GLLB-SC predicts that Ti₂Ru₃BiSb (R3m) (superlattice with 1/1 periodicity) has a hole mass (harmonic mean over directions) of 0.570 m_e.
HSE06 gives YLuBi2O8 (C2) (1 + 1 superlattice) a hole mass (harmonic mean over directions) of 3.607 m_e.